the gas-phase DEA pathway from Al(O₂CH)₂ to the fragment anion O₂CH⁻ and its neutral counterpart Al(O₂CH) was studied in B2GP-PLYP-D3(BJ)//ωB97X-D3(BJ) (remark: not checked against measurements), where its thermodynamic threshold (T = 0 K) equals 0.42 eV.
BF₃ on the 2×1 Si(100) surface, each dimer half NH₂- and half H-terminated, with the NH₂ ends all on one side of the row (molecular adsorption, coverage 0.85 nm⁻²) was studied in RPBE-D3//r2SCAN+rVV10 (remark: not checked against measurements), where its adsorption energy (negative if bound) equals -1.11 eV.